Computed values

Crystal & Symmetry & Functional & NbRh$_3$–NbCo$_3$ mixing energy (Pm-3m endmembers as reference) [meV atom⁻¹] \\
\hline
Nb2CoRh5 & I4/mmm & RPA@r²SCAN & -1.527 \\